First-principles data

| Crystal | Space group | System | Method | Remark | Result |
|---|---|---|---|---|---|
| SrZn$_{2}$ | Imma, #74 | DFT-r2SCAN optimised structure, a$_{0}$ < c$_{0}$ < b$_{0}$ | r²SCAN + Boltzmann transport with a constant mean free path | this method missed its lab check; a component's sign depends on the scattering that is assumed; the bands' parts of the mean Hall coefficient nearly cancel, so unequal scattering could change even its sign | ordinary low-field Hall coefficient R$_{H}$ for B ∥ a at 295 K (negative for electrons) -2.15 ×10⁻¹⁰ m³/C; normal Hall coefficient at 295 K (low field along b, negative for n-type conduction) -0.424 ×10⁻¹⁰ m³/C; low-field ordinary Hall coeff. (295 K, B ∥ c, n-type negative) 2.59 ×10⁻¹⁰ m³/C; 295 K ordinary Hall coeff. (low field, avg. over directions, − for electrons, + for holes) 0.005 ×10⁻¹⁰ m³/C |
| Re$_{7}$B$_{3}$ | P6$_{3}$mc, #186 | r²SCAN geometry | LAK + Boltzmann transport with a constant mean free path | the same calculation in r2SCAN missed its lab check; a component's sign depends on the scattering that is assumed | ordinary low-field Hall coefficient R$_{H}$ for B ∥ a at 295 K (negative for electrons) -0.310 ×10⁻¹⁰ m³/C; low-field ordinary Hall coeff. (295 K, B ∥ c, n-type negative) -1.95 ×10⁻¹⁰ m³/C; 295 K ordinary Hall coeff. (low field, avg. over directions, − for electrons, + for holes) -0.855 ×10⁻¹⁰ m³/C |
| Au$_{2}$HfAl | Fm-3m, #225 | r²SCAN geometry | LAK + Boltzmann transport with a constant mean free path | the same calculation in r2SCAN missed its lab check; the lattice has imaginary phonons at 295 K in one or more functionals | low-field Hall coefficient R$_{0}$ at T = 295 K -3.64 ×10⁻¹⁰ m³/C |
| half-Heusler ZrNiBi | - | r²SCAN geometry | PBEsol + Boltzmann transport with a constant mean free path | the same calculation in r2SCAN missed its lab check | low-field Hall coefficient R$_{0}$ at T = 295 K -1.82 ×10⁻¹⁰ m³/C |
| YCu2Si2 | I4/mmm | r2SCAN structure | HSE06 + Boltzmann transport with a constant mean free path | the same calculation in r2SCAN missed its lab check | ordinary low-field Hall coefficient R$_{H}$ for B ∥ a at 295 K (negative for electrons) 3.98 ×10⁻¹⁰ m³/C; low-field ordinary Hall coeff. (295 K, B ∥ c, n-type negative) 2.22 ×10⁻¹⁰ m³/C; 295 K ordinary Hall coeff. (low field, avg. over directions, − for electrons, + for holes) 3.39 ×10⁻¹⁰ m³/C |
| AuCu3-type YSn$_{3}$ | - | r²SCAN geometry | PBEsol + Boltzmann transport with a constant relaxation time | the same calculation in r2SCAN missed its lab check on Hall coefficients for a constant mean free path; the mean Hall coefficient's sign depends on the scattering that is assumed | low-field Hall coefficient R$_{0}$ at T = 295 K 0.116 ×10⁻¹⁰ m³/C |
| Ca$_{2}$Cu$_{6}$P$_{5}$ | I4/mmm, #139 | r²SCAN geometry | r²SCAN + Boltzmann transport with a constant mean free path | this method missed its lab check | ordinary low-field Hall coefficient R$_{H}$ for B ∥ a at 295 K (negative for electrons) 12.6 ×10⁻¹⁰ m³/C; low-field ordinary Hall coeff. (295 K, B ∥ c, n-type negative) 0.120 ×10⁻¹⁰ m³/C; 295 K ordinary Hall coeff. (low field, avg. over directions, − for electrons, + for holes) 8.42 ×10⁻¹⁰ m³/C |
| HfVSi | P4/nmm, #129 | r²SCAN geometry | PBEsol + Boltzmann transport with a constant relaxation time | the same calculation in r2SCAN missed its lab check on Hall coefficients for a constant mean free path; so anisotropic that a polycrystal's value can lie far from the mean | ordinary low-field Hall coefficient R$_{H}$ for B ∥ a at 295 K (negative for electrons) 3.71 ×10⁻¹⁰ m³/C; low-field ordinary Hall coeff. (295 K, B ∥ c, n-type negative) 0.419 ×10⁻¹⁰ m³/C; 295 K ordinary Hall coeff. (low field, avg. over directions, − for electrons, + for holes) 2.61 ×10⁻¹⁰ m³/C |